formula; symmetry; system; theory; net spin moment [Bohr magnetons per atom]; lab value
zinc manganese oxide (ZnMnO₃); Cmcm, orthorhombic; -; PBEsol; 0.60; -
Fe5InAl4; P4/mmm; -; PBEsol; 0.55; -
yttrium iron germanide (YFe₂Ge₂); I4/mmm, tetragonal; biaxial ε∥ = +1.5%, (001) plane; MVS; 0.97; -
L21 TiFe₂Ga; -; -; PBEsol; 0.22; -
MnCo4Ni4; I4/mmm; -; WC; 1.36; -
manganese sulfide (MnS₂); P-3m1, trigonal; biaxial ε∥ = +1.2%, (0001) plane; LDA; 0.80; -
neodymium iridium phosphide (NdIrP); I4₁md, tetragonal; -; PBEsol+SOC; 1.04; -
stibivanite-2M (Sb₂VO₅); -; ferromagnetic (001) planes stacked antiferromagnetically; vdW-DF; 0.00; -
cubic Laves phase ZrFe₂; -; -; r²SCAN+rVV10; 1.11; saturation moment per atom 1.07 μB (C15)
manganese hafnium fluoride (MnHfF₆); Fm-3m, cubic; UUDD spin arrangement; HSE06; 0.00; -
Cr₅Al₂CN₂; R-3m, rhombohedral; in the ferromagnetic phase; PBEsol; 0.52; -
MoMn3Pd12; P4/mmm; at 1.5 GPa; PBEsol; 0.85; -